r2SCAN+U gives Ba2CeMnO5 (P21/c) a density of 5.79 g/cm³ and an energy above competing phases of 22 meV/atom.
DFT-r2SCAN predicts that ZnMoN2 (P63mc) has a density of 7.52 g/cm³, an energy above competing phases of 15 meV/atom and a cohesive energy of 4.59 eV/atom.
DFT-r2SCAN gives ZnNi4O5 (C2/m) a net moment of 0.0 μB per atom.
As measured, CaO (Fm-3m) has a mean surface energy of 1.31 J/m² (298 K, surface enthalpy). DFT-r2SCAN gives the (100) surface plane of CaO (calcia) a surface energy of 0.8 J/m².
DFT-r2SCAN predicts that the monoclinic GePN$_3$ (100) surface (No. 4) has a surface energy of 1.4 J/m².
LAK gives monoclinic Ba$_2$SrZn$_2$P$_4$ (No. 12) a volume of 26 Å³ per atom.
DFT-r2SCAN predicts that hexagonal Zr$_7$Ni$_3$ (No. 186) has an energy of formation of -0.3 eV per atom.
DFT-r2SCAN predicts that the orthorhombic TiSnSb (111) surface (No. 70) has a surface energy of 0.9 J/m².
As measured, PbBi4Te7 (P-3m1) has a density of 7.91 g/cm³ (trigonal, X-ray density). r2SCAN+rVV10 gives trigonal PbBi$_4$Te$_7$ (No. 164) a density of 7.69 g/cm³, an energy above competing phases of 1 meV/atom and a cohesive energy of 2.87 eV/atom.
DFT-r2SCAN gives hexagonal Mn$_3$N (No. 182) a density of 6.29 g/cm³, an energy above competing phases of 45 meV/atom, a cohesive energy of 3.95 eV/atom and a states at Fermi level of 0.46 per eV per atom.
AFQMC on cohesion (with the RPA's size correction) gives tetragonal Rb$_2$CaF$_4$ (No. 139) a cohesive energy by AFQMC of 4.441 eV per atom and a share of the cohesive energy that comes from correlation of 26 %.
DFT-HSE06 predicts that tetragonal strontium dicarbide (No. 139) has a computed band gap of 3.0 eV.